When a surface Ir atom (bonded to 9 Ir, and to C of the adsorbate; 1.1 Å below the adsorbate-free surface's top heavy atom) beside intact adsorbed (1,3-cyclohexadiene)(methylcyclopentadienyl)iridium on Ir(111), with a quarter layer of O in fcc hollows (2×2) (coverage 0.98 per nm²) is calculated with RPBE ΔSCF on r2SCAN+rVV10 geometries (remark: its lab check passed, but had no case like this), the core-level Ir 4f7/2 binding energy (from the Fermi level, calibrated to one measured line) is 60.48 eV and the core-level Ir 4f7/2 binding-energy shift (relative to the substrate's own line) is -0.33 eV.